Crystal; Case; Method; CBM effective mass [m_0]; experiment
chalcopyrite CuAlS2; -1% biaxial strain in the (001) plane; DFT-HSE06; 0.30; unstrained CuAlS2 (I-42d): electron mass = 0.12 m_e (single crystal, exciton reflectivity analysis)